Calculated properties

## ZrSi (space group Cmcm), interstitial C next to a vacancy of Zr
DFT-r2SCAN results
remark: not checked against measurements
formation energy above that of the most favorable C site, at the Zr-rich extreme where the formation energy of a native defect falls to zero: 6.21 eV
formation energy above that of the most favorable C site, at the Si-rich extreme where the formation energy of a native defect falls to zero: 0.31 eV
formation energy relative to the most stable C site, at the midpoint of the chemical potential range: 2.32 eV

## Al8Mo3 intermetallic (space group C2/m), complex formed by the C interstitial and the Al vacancy (C_i–V_Al), vacancy on the 4i Al site whose nearest neighbor is Al at 2.68 Å, cell with β = 101°
RPBE results
remark: not checked against measurements; it's magnetic in only some functionals
formation energy above that of the most favorable C site, at the Al-rich extreme where the formation energy of a native defect falls to zero: 1.64 eV
formation energy above that of the most favorable C site, at the Mo-rich extreme where the formation energy of a native defect falls to zero: 0.75 eV
formation energy relative to the most stable C site, at the midpoint of the chemical potential range: 1.20 eV

## Al2Lu (space group Fd-3m), interstitial C next to a vacancy of Lu
RPBE results
remark: not checked against measurements; a host atom left its site as it relaxed
formation energy above that of the most favorable C site, at the Al-rich extreme where the formation energy of a native defect falls to zero: 0.41 eV
formation energy above that of the most favorable C site, at the Lu-rich extreme where the formation energy of a native defect falls to zero: 2.39 eV
formation energy relative to the most stable C site, at the midpoint of the chemical potential range: 1.40 eV

## Al3V intermetallic (space group I4/mmm), complex formed by the C interstitial and the vanadium vacancy (C_i–Vac_V), D022 structure
RPBE results
remark: not checked against measurements; probably only metastable against splitting into two defects
formation energy above that of the most favorable C site, at the Al-rich extreme where the formation energy of a native defect falls to zero: 0.45 eV
formation energy above that of the most favorable C site, at the V-rich extreme where the formation energy of a native defect falls to zero: 2.53 eV
formation energy relative to the most stable C site, at the midpoint of the chemical potential range: 1.49 eV

## Al3Ta intermetallic (space group I4/mmm), complex formed by the C interstitial and the Al vacancy (C_i–V_Al), vacancy on the 2b Al site, D022 structure
RPBE results
remark: not checked against measurements
formation energy above that of the most favorable C site, at the Al-rich extreme where the formation energy of a native defect falls to zero: 0.71 eV
formation energy above that of the most favorable C site, at the Ta-rich extreme where the formation energy of a native defect falls to zero: 0.04 eV
formation energy relative to the most stable C site, at the midpoint of the chemical potential range: 0.37 eV

## rhodium silicide (RhSi) (space group Pnma), rearranged defect that started as C on the Rh site
DFT-r2SCAN results
remark: not checked against measurements; a host atom left its site as it relaxed
formation energy above that of the most favorable C site, at the Rh-rich extreme where the formation energy of a native defect falls to zero: 3.58 eV
formation energy above that of the most favorable C site, at the Si-rich extreme where the formation energy of a native defect falls to zero: 0.00 eV
formation energy relative to the most stable C site, at the midpoint of the chemical potential range: 0.49 eV